Simulation summary

AlN (aluminum nitride), (112̄0)-oriented surface, 7.8-Å-thick slab by vdW-DF-cx -> calculated bandgap energy 2.75 eV; vs experiment: bulk AlN (2H, P63mc): band gap 6.2 eV (direct)
Ga₃AsSb₂ [Imm2] by WC -> calculated bandgap energy 0.00 eV
ordered Cd₀.₅Zn₀.₅Cl₂ [C2/m] by PBEsol+D3(BJ) -> calculated bandgap energy 3.82 eV
GeHf₃Sn₂N₈ [Pm] by HSE06 -> calculated bandgap energy 2.17 eV